| compound | symmetry | system | functional | remark | volume [Å³/atom] |
|---|---|---|---|---|---|
| Co$_{4}$PdSi$_{5}$ | P4/m, No. 83 | - | HISS | doubtful | 11.0 |
| Rb$_{2}$PdH$_{6}$ | Fm$\bar{3}$m, No. 225 | - | LDA | - | 15.7 |
| Zr$_{2}$TiCo$_{3}$Cu$_{6}$ | Fmmm, No. 69 | (001) plane strained biaxially by +0.8% | PBEsol | - | 12.8 |
| Ni6SiGe | R-3m | +0.5% uniaxial strain along [0001] | MACE-MPA-0 (machine-learned potential) | - | 11.1 |